First-principles data

formula, space group, case, functional, remark, highest-frequency Γ mode without LO–TO splitting [cm⁻¹]
tetragonal Y6Co4NiPd, I4/mmm, -, r²SCAN, without LO-TO splitting, 192
cubic Au7Sn, Fm-3m, -, HSE12, without LO-TO splitting, 139
monoclinic Cr2GaC (chromium gallium carbide), C2/m, -, HSE, doubtful; without LO-TO splitting, 496
trigonal CsAgPbF6, P312, -, GGA-PBEsol, without LO-TO splitting, 463
tetragonal NiZn8, I4/mmm, using the NiAg8 cell parameters, r²SCAN, without LO-TO splitting, 132
tetragonal ZrTe (zirconium monotelluride), P4/nmm, -, rVV10, without LO-TO splitting, 190
trigonal Mg8SeTe7, P3m1, -, GGA-PBEsol, without LO-TO splitting, 304
InSbS3, C2/m, "+1% biaxial strain in the (100) plane, other dimensions held", HSE06+D3(BJ), without LO-TO splitting, 329